{"formula": "I41/amd ZrSiO4(100) on R-3m BaNiF6(11-20)", "xc": "r²SCAN+rVV10", "work of separation (WoS) [J/m2]": 0.446, "minimum distance across the interface d_min [Å]": 2.22, "interface dipole potential step ΔV [eV]": 0.0864}
{"formula": "WP2(010) covered by Sn(100)", "xc": "r²SCAN+rVV10", "work of separation (WoS) [J/m2]": 1.17, "minimum distance across the interface d_min [Å]": 2.67, "contact potential difference V_CPD [eV]": -0.990}
{"formula": "TaB2(0001) covered by Pt(111), fit 3", "xc": "r²SCAN+rVV10", "work of separation (WoS) [J/m2]": 6.04, "minimum distance across the interface d_min [Å]": 2.51, "contact potential difference V_CPD [eV]": 0.895}
{"formula": "Pm-3m VRh3(100) on Pnma SrV2O6(001)", "xc": "r²SCAN+rVV10", "minimum distance across the interface d_min [Å]": 1.73, "interface dipole potential step ΔV [eV]": 0.434}
{"formula": "Fm-3m Ag(111) on R-3c TeO3(0001)", "xc": "r²SCAN+rVV10", "minimum distance across the interface d_min [Å]": 2.23, "interface dipole potential step ΔV [eV]": -3.46}
{"formula": "BeO(10-10) covered by PdSe(100)", "xc": "r²SCAN+rVV10", "work of separation (WoS) [J/m2]": 0.525, "minimum distance across the interface d_min [Å]": 2.23, "interface dipole potential step ΔV [eV]": 0.638}
{"formula": "YScO3(110) with an ilmenite-type CaSnO3(0001) overlayer", "xc": "r²SCAN+rVV10 with HSE06 band edges", "valence band step from the substrate to the film [eV]": -0.693, "conduction band step from the substrate to the film [eV]": -2.19}
{"formula": "Zr/ZnS(110) interface", "xc": "r²SCAN with HSE06 band edges", "remark": "this method failed a lab check: a barrier's change between two contacts on one III–V crystal; this method failed a lab check: a barrier's change between two nitrides or other such compounds on Si or Ge", "E_c − E_F at the interface [eV]": 0.867, "E_F − E_v at the interface [eV]": 2.49}
{"formula": "CuGaSe2(110) with a La2Zr2O7(110) overlayer", "xc": "r²SCAN+rVV10 with HSE06 band edges", "valence band step from the substrate to the film [eV]": -2.58, "conduction band step from the substrate to the film [eV]": 1.60}
{"formula": "TaON(100) with a Ba3SiO5(001) overlayer", "xc": "r²SCAN+rVV10 with HSE06 band edges", "valence band step from the substrate to the film [eV]": 0.604, "conduction band step from the substrate to the film [eV]": 2.47}
{"formula": "SrAgP(0001) covered by WC(10-11)", "xc": "r²SCAN+rVV10 with HSE06 band edges", "remark": "this method failed a lab check: a barrier's change between two metals on one substrate", "E_c − E_F at the interface [eV]": 1.03, "E_F − E_v at the interface [eV]": -0.0830}
{"formula": "tetragonal ScCu2Zn4", "sg": "I4/mmm, No. 139", "xc": "r2SCAN meta-GGA", "mean atomic volume [Å3/atom]": 14.2}
{"formula": "MoP2(010) covered by Na(110)", "xc": "r²SCAN+rVV10", "work of separation (WoS) [J/m2]": 1.19, "minimum distance across the interface d_min [Å]": 2.78, "contact potential difference V_CPD [eV]": -2.03}
{"formula": "GaP(111)B covered by Au(111)", "xc": "r²SCAN+rVV10", "remark": "this method failed a lab check: work of separation", "work of separation (WoS) [J/m2]": 1.69}
{"formula": "P42/mnm RuO2(110) on C2/m TaSb2(20-1), fit 2", "xc": "r²SCAN+rVV10", "work of separation (WoS) [J/m2]": 1.53, "minimum distance across the interface d_min [Å]": 1.87, "contact potential difference V_CPD [eV]": 0.706}
{"formula": "rhombohedral InSe(0001) with a Li2CeP2(0001) overlayer", "xc": "r²SCAN+rVV10 with HSE06 band edges", "valence band step from the substrate to the film [eV]": 1.32, "conduction band step from the substrate to the film [eV]": 1.63}
{"formula": "Sb2Te3(0001) covered by ScS(100)", "xc": "r²SCAN+rVV10", "remark": "this method failed a lab check: work of separation", "work of separation (WoS) [J/m2]": 0.683}
{"formula": "P6/mmm HfB2(10-11) on Pm-3m SrTiO3(110)", "xc": "r²SCAN+rVV10 with HSE06 band edges", "remark": "this method failed a lab check: a barrier's change between two metals on one substrate", "E_c − E_F at the interface [eV]": 0.0971, "E_F − E_v at the interface [eV]": 3.24}
{"formula": "InSb(110) covered by InP(110)", "xc": "r²SCAN+rVV10", "work of separation (WoS) [J/m2]": 0.645, "minimum distance across the interface d_min [Å]": 2.55, "interface dipole potential step ΔV [eV]": 0.308}
{"formula": "Pnma SrTa2O6(100) on R3c BiAlO3(11-20)", "xc": "r²SCAN+rVV10", "minimum distance across the interface d_min [Å]": 1.86}
{"formula": "ThTaN3", "sg": "Pnma", "xc": "r2SCAN meta-GGA", "total magnetic moment per atom [μB/atom]": 0.00}
{"formula": "bilayer with Sb2Te3 on top of In2Se3-tet", "xc": "HSE06 with r²SCAN's spin-orbit shift", "calculated E_g(bottom layer) [eV]": 1.50, "calculated E_g(top layer) [eV]": 0.718}
{"formula": "Yb/ZnTe(110) interface", "xc": "r²SCAN with HSE06 band edges", "remark": "this method failed a lab check: a barrier's change between two contacts on one III–V crystal; this method failed a lab check: a barrier's change between two nitrides or other such compounds on Si or Ge", "E_c − E_F at the interface [eV]": 0.431, "E_F − E_v at the interface [eV]": 1.53}
{"formula": "SrTiO3(110) with a TlI(001) overlayer", "xc": "r²SCAN+rVV10 with HSE06 band edges", "valence band step from the substrate to the film [eV]": 1.35, "conduction band step from the substrate to the film [eV]": 0.260}
{"formula": "Al/AlSb(001) interface", "xc": "r²SCAN with HSE06 band edges", "remark": "this method failed a lab check: a barrier's change between two contacts on one III–V crystal; this method failed a lab check: a barrier's change between two nitrides or other such compounds on Si or Ge", "E_c − E_F at the interface [eV]": 0.953, "E_F − E_v at the interface [eV]": 0.618}
{"formula": "Ta3Sc on SiO2", "xc": "r²SCAN with HSE06 band edges", "remark": "a learned potential made the glass; doubtful", "E_F − E_v at the interface [eV]": 5.61}
{"formula": "MgS(100) covered by Cs2Se3(010), fit 2", "xc": "r²SCAN+rVV10", "work of separation (WoS) [J/m2]": 0.328, "minimum distance across the interface d_min [Å]": 2.85, "interface dipole potential step ΔV [eV]": -1.78}
{"formula": "Fddd Ag2SO4(111) on R-3m LaCuO2(11-20)", "xc": "r²SCAN+rVV10", "work of separation (WoS) [J/m2]": 1.23, "minimum distance across the interface d_min [Å]": 2.23, "interface dipole potential step ΔV [eV]": 1.00}
{"formula": "rhombohedral Na2Cd3Cl8", "sg": "R-3m, No. 166", "xc": "r2SCAN meta-GGA", "misfit strain for the best symmetry-preserving match to 4H-SiC(0001) [%]": 19.8, "MCIA on 4H-SiC(0001) (mismatch ≤ 2%) [Å²]": 123, "lattice mismatch strain on 4H-SiC(0001) (best simple match that preserves symmetry) [%]": 19.8, "epitaxial strain on 4H-SiC(0001) at the optimal simple lattice match [%]": 19.8}
{"formula": "Mg3P2(110) covered by AlAs(110)", "xc": "r²SCAN+rVV10", "work of separation (WoS) [J/m2]": 0.894, "minimum distance across the interface d_min [Å]": 2.36, "interface dipole potential step ΔV [eV]": 1.06}
{"formula": "TiC(100) covered by FeNi(101)", "xc": "r²SCAN+rVV10", "work of separation (WoS) [J/m2]": 3.39, "minimum distance across the interface d_min [Å]": 2.10, "contact potential difference V_CPD [eV]": 0.273}
{"formula": "Im-3m K(100) on Fm-3m LiF(100)", "xc": "r²SCAN+rVV10 with HSE06 band edges", "remark": "this method failed a lab check: a barrier's change between two metals on one substrate", "E_c − E_F at the interface [eV]": 3.91, "E_F − E_v at the interface [eV]": 7.94}